DFT results

Q: What does DD-PBE0 on HSE06 geometries give for the boron–phosphorus complex (B(Si)–P(Si)) in HfSiO4 (space group I41/amd) (charge state +1, total spin 1/2, point group approx. Cs)?
A: The integrated spin density summed over all B sites is -0.01 electrons, the integrated spin density summed over all Hf sites is -0.02 electrons, the integrated spin density summed over all O sites is 1.03 electrons, the integrated spin density summed over all P sites is 0.00 electrons and the integrated spin density summed over all Si sites is 0.00 electrons.

Q: What does r2SCAN on HSE06 geometries give for the cadmium–fluorine complex (Cd(Ga)–F(N)) in wurtzite GaN (charge 0, spin 1/2, about C1 symmetry, nucleus: N with 4 Ga at 1.93 to 1.95 Å, 1.94 Å from the atom with the most spin, the higher in isotropic coupling's size of 2 such) (remark: this charge is never the stable one; in a test radical the isotropic part was over 25% off the all-electron value)?
A: The ¹⁴N isotropic hyperfine coupling constant is 37.2 MHz and the dipolar hyperfine coupling T of ¹⁴N (A∥ = A_iso + 2T) is 3.49 MHz.

Q: What does r2SCAN meta-GGA give for a Zn atom (bonded to 3 O; to 4 O without the defect; 2.48 Å from the defect) at an O vacancy holding two H (charge +2; as one H on metal and a hydroxyl; the missing O was bonded to 3 In and 1 Zn; nearest metals In at 2.1 Å, In at 2.2 Å, Zn at 2.7 Å, In at 2.7 Å and Zn at 2.9 Å) in amorphous mixed oxide of indium, gallium and zinc in the atomic proportions 3:1:1 (remark: such values missed their lab check; a learned potential made the glass)?
A: The C_Q(⁶⁷Zn) is 45.8 MHz and the η_Q is 0.40.

Q: What does LDA on r2SCAN+rVV10 geometries give for a freestanding (010)-oriented HfO2 thin film 2 cation layers thick, cut from the ferroelectric orthorhombic Pca2_1 phase (polar axis along c, 2 O per surface replaced by 2 F each, per 26 Å² cell) (remark: not checked against measurements; it may have no barrier to the lower form; only metastable)?
A: The γ_surf (mean of both faces, relative to the crystal and free HF and H2O at 0 K) is -0.93 J m-2 and the formation energy relative to bulk monoclinic P21/c and gas-phase HF and H2O at 0 K is -711.3 meV per cation.